Simulation summary

r2SCAN predicts that monoclinic Li2Ga2Se3Te [C2] has a volume per atom of 24.9 Å³/atom.
MACE-MPA-0 (machine-learned potential) predicts that rhombohedral Ba3Bi4O9 [R32] has a volume per atom of 21.4 Å³/atom.
SOGGA gives rhombohedral Y2GeS [R-3m] a volume per atom of 22.3 Å³/atom.
PBEsol gives rhombohedral Ga3B2P3Sb2 [R3m] ((0001) in-plane biaxial strain of +1%) a volume per atom of 19.5 Å³/atom.
PET-MAD-S 1.6 (machine-learned potential) gives trigonal Sc2LiGa3 [P3m1] a volume per atom of 17.8 Å³/atom.
MS-PBEl gives tetragonal Zr2MoAg [P4/mmm] a volume per atom of 19.4 Å³/atom.
PBEsol predicts that tetragonal WPt4Al3 [P4/mmm] has a volume per atom of 14.4 Å³/atom.
HSE06 gives tetragonal Ag2ZnVTe4 [I-4] a volume per atom of 30.7 Å³/atom.